formula, space group, case, functional, result
Sr8Sb3As, Amm2, -, PBEsol, transverse sound velocity vt of the polycrystalline aggregate 2.171 km/s; elastic Debye temperature θD 218.5 K
TiTaGaC, P-3m1, +3% biaxial strain in the (0001) plane, r2SCAN, min. optical phonon freq. at Γ (imag. as negative) 77.49 1/cm